According to r²SCAN+rVV10 shifted to the HSE06 gap, AlSiTe3 [P-31m] has a calculated onset–gap separation (E_onset − E_gap) of 0.40 eV, a direct-transition absorption onset at α = 10 × 10⁴ cm⁻¹ of 2.42 eV, a 589 nm absorption coefficient due to k-conserving transitions of 1.3 per μm and an ideal solar cell efficiency for a 0.5 μm thick absorber with direct absorption only of 16.9 %.
According to r²SCAN+rVV10 shifted to the HSE06 gap, Ag3NbSe2S2 [Cmm2] has a calculated onset–gap separation (E_onset − E_gap) of 0.44 eV, a direct-transition absorption onset at α = 10 × 10⁴ cm⁻¹ of 2.94 eV, a 589 nm absorption coefficient due to k-conserving transitions of 0.00 per μm and an ideal solar cell efficiency for a 0.5 μm thick absorber with direct absorption only of 6.9 %.